Computed values

We ran DD-PBE0 on HSE06 geometries on an oxygen divacancy (VO–VO) in baddeleyite-type hafnia (charge -1, spin 1/2, on the O site with 4 Hf at a mean 2.20 Å and the O site with 4 Hf at a mean 2.20 Å, about Ci symmetry, nucleus: O with 3 Hf at 2.04 to 2.13 Å, 3.69 Å from the atom with the most spin, mean of 2 alike) and found that its isotropic hyperfine parameter a for ¹⁷O is -3.31 MHz, its ¹⁷O axial hyperfine parameter b with A∥ = a + 2b is -0.54 MHz, its CQ(¹⁷O) is -0.62 MHz and its net spin within the atom's Voronoi cell is 0.016 electrons. We ran HSE06 hybrid DFT on Y on the Si site (YSi) in α-quartz silicon dioxide (charge 0, spin 1/2, about C1 symmetry, nucleus: O with 1 Si at 1.67 Å and 1 Y at 2.59 Å, with the most spin) and found that its isotropic hyperfine parameter a for ¹⁷O is -44.2 MHz, its ¹⁷O axial hyperfine parameter b with A∥ = a + 2b is -133 MHz, its CQ(¹⁷O) is -15.2 MHz, its electric field gradient asymmetry parameter is 0.54, its net spin within the atom's Voronoi cell is 0.910 electrons and its l = 0 projected spin population in the atom's PAW sphere is 0.012 electrons.